## Be5Te3Se2 (space group I-4m2)
r²SCAN shifted to the HSE06 gap + spin-orbit coupling results
computed offset of the absorption onset above the band gap: 1.38 eV
photon energy hν at the 10 per micron onset of direct absorption: 4.52 eV
α_direct at λ = 589 nm: 0.00 per μm
η_max of an ideal 0.5 μm thick solar cell (direct transitions only): 1.3 %

## Hg2GeTe4 (space group I-4)
r²SCAN+rVV10 shifted to the HSE06 gap results
computed offset of the absorption onset above the band gap: 0.09 eV
photon energy hν at the 10 per micron onset of direct absorption: 1.81 eV
α_direct at λ = 589 nm: 33 per μm
η_max of an ideal 0.5 μm thick solar cell (direct transitions only): 23.8 %

## NaTlBaO3 (space group C2/c)
r²SCAN shifted to the HSE06 gap results
computed offset of the absorption onset above the band gap: 0.32 eV
photon energy hν at the 10 per micron onset of direct absorption: 3.51 eV
α_direct at λ = 589 nm: 0.00 per μm
η_max of an ideal 0.5 μm thick solar cell (direct transitions only): 7.8 %

## AuF₆Ni (space group C2/c, No. 15)
r²SCAN+U shifted to the HSE06 gap results
computed offset of the absorption onset above the band gap: 0.29 eV
photon energy hν at the 10 per micron onset of direct absorption: 2.50 eV
α_direct at λ = 589 nm: 0.00 per μm
η_max of an ideal 0.5 μm thick solar cell (direct transitions only): 11.7 %

## Na2LaBiTe4 (space group P2/m)
r²SCAN+rVV10 shifted to the HSE06 gap results
computed offset of the absorption onset above the band gap: 0.40 eV
photon energy hν at the 10 per micron onset of direct absorption: 2.53 eV
α_direct at λ = 589 nm: 0.19 per μm
η_max of an ideal 0.5 μm thick solar cell (direct transitions only): 15.0 %

## CeCuOTe (space group P2₁/m, No. 11)
r²SCAN shifted to the HSE06 gap results
computed offset of the absorption onset above the band gap: 0.21 eV
photon energy hν at the 10 per micron onset of direct absorption: 3.24 eV
α_direct at λ = 589 nm: 0.00 per μm
η_max of an ideal 0.5 μm thick solar cell (direct transitions only): 15.7 %

## LiRbSe₃Sn (space group P2₁/m, No. 11)
r²SCAN+rVV10 shifted to the HSE06 gap results
computed offset of the absorption onset above the band gap: 0.34 eV
photon energy hν at the 10 per micron onset of direct absorption: 2.47 eV
α_direct at λ = 589 nm: 4.3 per μm
η_max of an ideal 0.5 μm thick solar cell (direct transitions only): 23.6 %

## Bi₂CuO₆Pd (space group P2₁/c, No. 14)
r²SCAN shifted to the HSE06 gap results
computed offset of the absorption onset above the band gap: 0.12 eV
photon energy hν at the 10 per micron onset of direct absorption: 2.01 eV
α_direct at λ = 589 nm: 17 per μm
η_max of an ideal 0.5 μm thick solar cell (direct transitions only): 22.7 %

## Si (space group C2/m)
r²SCAN shifted to the HSE06 gap results
computed offset of the absorption onset above the band gap: 0.84 eV
photon energy hν at the 10 per micron onset of direct absorption: 2.88 eV
α_direct at λ = 589 nm: 2.4 per μm
η_max of an ideal 0.5 μm thick solar cell (direct transitions only): 12.3 %

## Ga₂MnMoO₈ (space group Cmmm, No. 65)
r²SCAN+U shifted to the HSE06 gap results
computed offset of the absorption onset above the band gap: 0.66 eV
photon energy hν at the 10 per micron onset of direct absorption: 3.37 eV
α_direct at λ = 589 nm: 0.065 per μm
η_max of an ideal 0.5 μm thick solar cell (direct transitions only): 9.8 %

## BaNiO₈P₂ (space group C2/m, No. 12)
r²SCAN+U shifted to the HSE06 gap results
computed offset of the absorption onset above the band gap: 0.43 eV
photon energy hν at the 10 per micron onset of direct absorption: 2.69 eV
α_direct at λ = 589 nm: 0.00 per μm
η_max of an ideal 0.5 μm thick solar cell (direct transitions only): 9.8 %

## AuIn₂LiTe₄ (space group I4̄2m, No. 121)
r²SCAN+rVV10 shifted to the HSE06 gap results
computed offset of the absorption onset above the band gap: 0.07 eV
photon energy hν at the 10 per micron onset of direct absorption: 1.98 eV
α_direct at λ = 589 nm: 15 per μm
η_max of an ideal 0.5 μm thick solar cell (direct transitions only): 29.2 %